HSE06 on r2SCAN geometries predicts that the recoil ejection of F from the surface of α-quartz SiO2(0001) with 9.7 geminal silanols per nm², then modified (added HF: 0.7 per nm²) (1.44 nm² slab at 0 K, F launched along the outward normal from 2.44 Å below the top atom, 1 bond to substrate Si) (remark: not checked against measurements) has an energy to remove a neutral F atom to infinity without relaxation of 6.92 eV. r2SCAN + Landauer transport predicts that the hcp Ru(0001) / about 5 Å of melt-quenched TiN / hcp Ru(0001) junction (mean of 3 small samples, listed from the bottom up, close-packed rows parallel) (remark: this method missed its lab check on sharp joins of pure metals; a learned potential made the glass; the film has reacted with the leads) has a specific resistance of 2.42 fΩ m². PBEsol on HSE06 geometries predicts that F on O's site next to interstitial H in monoclinic HfO2 in P21/c (charge +1, spin 1/2, on the O site with 3 Hf at a mean 2.08 Å, about C1 symmetry, nucleus: F with 3 Hf at 2.15 to 2.26 Å and 1 O at 2.47 Å, part of the defect, 3.9 Å from the atom with the most spin) (remark: this charge is never the stable one) has a local spin population from Voronoi analysis of 0.001 electrons. ωB97M-V//ωB97X-D3(BJ) gives the gas-phase dissociation VOCl⁺ → VCl⁺ + O (remark: not checked against measurements; unsure, as CCSD(T) disagrees) a dissociation energy (T = 0 K) of 4.79 eV.